Computed values

Q: What does r2SCAN give for Ta2Ge (space group I4/mcm)?
A: The density of states within about 0.2 eV of the Fermi level is 0.559 states/eV per atom.

Task: estimate the r²SCAN+SOC result for the (001) facet of AgF4Pd (space group P2_1/c) (8.4 Å film) (remark: doubtful: a missing or small moment may come from starting with too little spin, or none).
Answer: density of states within about 0.2 eV of the Fermi level 0.668 states/eV per atom

Task: estimate the rev-vdW-DF2 result for the (10-11) facet of Nb2W5 (space group R-3m) (7.6 Å film).
Answer: density of states within about 0.2 eV of the Fermi level 0.912 states/eV per atom

Q: What does r2SCAN give for the (100) facet of CrFe3Ir4 (space group I4/mmm) (9.3 Å film) (remark: doubtful: the cells may be in different spin or electronic states, so their differences needn't come from the stated change)?
A: The density of states within about 0.2 eV of the Fermi level is 1.028 states/eV per atom and the spin polarisation near the Fermi level is 5.85 %.